1. (101) surface of α-cristobalite SiO₂ with 4.9 Q³ silanols per nm², reaction O-Zr(C5H5)(NMe2)2* + H2O2 → O-Zr(C5H5)(NMe2)(OOH)* + HNMe2 (co-reactant's ligand exchange; following O-H* + ZrCp(NMe2)3 → O-Zr(C5H5)(NMe2)2* + HNMe2; the grafted Zr is bonded to one O of the surface), 1.63 nm² cell: r²SCAN+rVV10 lower bound on the imaginary barrier frequency ω‡ 250 cm^-1